Compound  Space group  System  Theory  Phonon-limited resistivity at 300 K [μΩ cm]
LuLi  Pm-3m  on the lattice of LuAu  DFT-PBEsol  32